When BaSnF6 (R-3m) (-1% uniaxial strain along [11-20]) is calculated with r²SCAN, the E(ε) − E(0) is 0.357 meV/atom and the uniaxial stress (+ tensile, − compressive) is -0.745 GPa.

When rhombohedral ordered Mg0.8Zn0.2O (R-3m, No. 166) (under biaxial strain of -1.6% in the (0001) plane) is calculated with GGA-PBEsol, the E(ε) − E(0) is 6.116 meV/atom and the average in-plane stress (σxx + σyy)/2 (tensile > 0) is -6.514 GPa.

We ran r²SCAN on rhombohedral Cd4S6SeZn3 (R3m, No. 160) ((0001) biaxial strain, ε∥ = +1%, ε⊥ = 0) and found that its E(ε) − E(0) is 2.019 meV/atom and its average in-plane stress (σxx + σyy)/2 (tensile > 0) is 1.357 GPa.

When trigonal HfI6Ru (P-31m, No. 162) (under biaxial strain of +0.75% in the (0001) plane) is calculated with r2SCAN+D3(BJ), the E(ε) − E(0) is 0.295 meV/atom and the average in-plane stress (σxx + σyy)/2 (tensile > 0) is 0.169 GPa.

We ran MACE-MPA-0 (machine-learned potential) on monoclinic ordered Sr0.5Ca0.5YAu2Zn2 (C2/m, No. 12) (under biaxial strain of -1.2% in the (001) plane) and found that its E(ε) − E(0) is 1.638 meV/atom and its average in-plane stress (σxx + σyy)/2 (tensile > 0) is -0.954 GPa.

We ran non-SCC DFTB (tight binding) on alpha-cristobalite SiO2 (P41212) (+2% uniaxial strain along [001]) and found that its E(ε) − E(0) is 0.637 meV/atom and its uniaxial stress (+ tensile, − compressive) is 0.779 GPa.

When orthorhombic ordered Mg0.75Zn0.25O (Pmmm, No. 47) (under biaxial strain of -2.4% in the (001) plane) is calculated with rigid-ion Morse (force field), the E(ε) − E(0) is 12.40 meV/atom and the average in-plane stress (σxx + σyy)/2 (tensile > 0) is -9.084 GPa.

We ran r²SCAN on monoclinic Pb3S5SeSn3 (Cm, No. 8) ((100) biaxial strain, ε∥ = +1.5%, ε⊥ = 0) and found that its E(ε) − E(0) is 2.537 meV/atom and its average in-plane stress (σxx + σyy)/2 (tensile > 0) is 0.938 GPa.

When rhombohedral BaTiO3 (R3m) (+1.5% uniaxial strain along [11-20]) is calculated with optB88-vdW, the E(ε) − E(0) is 0.806 meV/atom and the uniaxial stress (+ tensile, − compressive) is 1.565 GPa.

When chalcopyrite As2MgSi ((001) biaxial strain, ε∥ = +3%, ε⊥ = 0) is calculated with r²SCAN, the E(ε) − E(0) is 18.61 meV/atom and the average in-plane stress (σxx + σyy)/2 (tensile > 0) is 3.989 GPa.

When monoclinic FScSe (C2/m, No. 12) ((001) biaxial strain, ε∥ = +2.25%, ε⊥ = 0) is calculated with MACE-MPA-0+D3(BJ) (machine-learned potential), the E(ε) − E(0) is 9.985 meV/atom and the average in-plane stress (σxx + σyy)/2 (tensile > 0) is 3.711 GPa.

We ran r²SCAN on cubic N2Si (Pa-3, No. 205) (under uniaxial strain of +2% in the [111] direction, other dimensions fixed) and found that its E(ε) − E(0) is 7.934 meV/atom and its uniaxial stress (+ tensile, − compressive) is 17.18 GPa.

We ran TM on tetragonal AlGa2P3 (I-4m2, No. 119) ((001) biaxial strain, ε∥ = +1.5%, ε⊥ = 0) and found that its E(ε) − E(0) is 4.709 meV/atom and its average in-plane stress (σxx + σyy)/2 (tensile > 0) is 2.691 GPa.

When FrLi3S2 (P-3m1) (+2% biaxial strain in the (10-10) plane) is calculated with GGA-PBEsol, the E(ε) − E(0) is 0.920 meV/atom and the average in-plane stress (σxx + σyy)/2 (tensile > 0) is 0.221 GPa.

When AlGa2P2Sb (Cm) (-2% biaxial strain in the (100) plane) is calculated with GGA-PBEsol, the E(ε) − E(0) is 8.930 meV/atom and the average in-plane stress (σxx + σyy)/2 (tensile > 0) is -3.179 GPa.

We ran WC on tetragonal GeTe4Zn2 (I-42m, No. 121) (+1.5% uniaxial deformation along [100]) and found that its E(ε) − E(0) is 0.626 meV/atom and its uniaxial stress (+ tensile, − compressive) is 0.492 GPa.

When rhombohedral ordered Si0.25Ge0.75 (R3m, No. 160) (under biaxial strain of +3% in the (0001) plane) is calculated with MACE-MPA-0 (machine-learned potential), the E(ε) − E(0) is 19.37 meV/atom and the average in-plane stress (σxx + σyy)/2 (tensile > 0) is 4.307 GPa.

We ran PET-MAD-S 1.6+D3(BJ) (machine-learned potential) on trigonal ordered Al0.25Ga0.75P (P3m1, No. 156) (+5.4% [0001]/[1-100] shear strain) and found that its E(ε) − E(0) is 7.639 meV/atom and its shear component of the stress tensor is 2.252 GPa.

We ran optB88-vdW on InAl3PAs3 (Pmm2) (-3% uniaxial strain along [010]) and found that its E(ε) − E(0) is 7.257 meV/atom and its uniaxial stress (+ tensile, − compressive) is -3.261 GPa.

We ran PET-OMAD-S (machine-learned potential) on trigonal HgTe (P3221, No. 154) (under biaxial strain of +2% in the (11-20) plane) and found that its E(ε) − E(0) is 3.687 meV/atom and its average in-plane stress (σxx + σyy)/2 (tensile > 0) is 0.998 GPa.

We ran HISS on trigonal Al3N2P (P3m1, No. 156) (+1.5% [0001]/[11-20] shear strain) and found that its E(ε) − E(0) is 0.683 meV/atom and its shear component of the stress tensor is 1.117 GPa.

When tetragonal Al2AsInP2 (I-4m2, No. 119) (under biaxial strain of -4.5% in the (110) plane) is calculated with SG4, the E(ε) − E(0) is 32.87 meV/atom and the average in-plane stress (σxx + σyy)/2 (tensile > 0) is -5.404 GPa.

When zinc-blende BeSe (under biaxial strain of -1.6% in the (110) plane) is calculated with LDA, the E(ε) − E(0) is 5.309 meV/atom and the average in-plane stress (σxx + σyy)/2 (tensile > 0) is -3.135 GPa.

We ran r²SCAN on monoclinic Ca4Se5Sr2Te (C2, No. 5) (+1.12% [100]/[010] shear strain) and found that its E(ε) − E(0) is 0.347 meV/atom and its shear component of the stress tensor is 0.345 GPa.